Computed values

crystal; space group; functional; bulk modulus B [GPa]
rhombohedral cesium calcium iodide (Cs4CaI6); R-3c, #167; r2SCAN+rVV10; 12